First-principles data

C10H6I2N2O4 (space group P-1, No. 2) / mBEEF (remark: doubtful: it includes the strain energy of another functional's geometry) / ΔEf -0.3 eV per atom